{"compound": "wurtzite GaN", "space_group": "P63mc", "system": "Li on Ga's site next to interstitial Li, charge 0, spin 1/2, about Cs symmetry, nucleus: Ga with 4 N at 1.94 to 1.95 Å, 4.37 Å from the atom with the most spin, mean of 2 alike", "method": "PBEsol on HSE06 geometries", "remark": "the isotropic part lacks core polarization", "isotropic hyperfine parameter a(⁶⁹Ga) [MHz]": -8.68, "⁶⁹Ga anisotropic hyperfine parameter b (A∥ = a + 2b) [MHz]": 0.74}